hybrid DFT (HSE06) run on orthorhombic Zn5MgS6 (C222) finished: CBM effective mass = 0.21 mₑ
hybrid DFT (HSE06) run on hexagonal KCs5P2 (P-6m2) finished: computed lowest direct bandgap = 0.771 eV
r2SCAN+D3(BJ) run on orthorhombic W6TaHfS12Se4 (Imm2), P = 1 GPa finished: a-axis lattice constant = 3.242 Å, unit cell dimension b = 49.49 Å, c = 5.612 Å, density ρ = 7.979 g cm⁻³, average nearest-neighbor distance ⟨d_NN⟩ = 2.454 Å, shortest Se–neighbor distance in the first coordination shell = 2.546 Å
r2SCAN+D3(BJ)-ATM run on triclinic C18H12N4 (P-1), P = 0.5 GPa (remark: doubtful) finished: m_h* (harmonic average over directions) = 0.711 mₑ
v2-sregTM run on hexagonal Ti3Se2Te4 (P-6m2) finished: DOS near E_F (about ±0.2 eV) = 0.516 states/eV per atom
DFT (r2SCAN) run on hexagonal SnYGe (P63/mmc) finished: density ρ = 6.258 g cm⁻³, average nearest-neighbor distance ⟨d_NN⟩ = 2.904 Å, a-axis lattice constant = 4.652 Å, c = 7.935 Å, average distance from the Sn site to its 3 nearest neighbors = 2.686 Å
DFT (r2SCAN) run on triclinic Hf3In2YC5N (P1) finished: volume per atom = 13.6 Å³/atom
SOGGA run on orthorhombic RhMo2Nb3 (Cmmm) finished: DOS near E_F (about ±0.4 eV) = 0.713 states/eV per atom
DFT (r2SCAN) run on trigonal Sn2NiAgCu (P3m1) finished: ΔH_f = 0.00 eV atom⁻¹
HISS run on triclinic C9H5N (P-1) finished: CBM effective mass = 1.82 mₑ
DFT (r2SCAN) run on Li2CaPbCl6 (R3) finished: volume per atom = 23.9 Å³/atom
DFT (r2SCAN) run on tetragonal Sn3Mg5 (P4/mmm) finished: ΔH_f = -0.05 eV atom⁻¹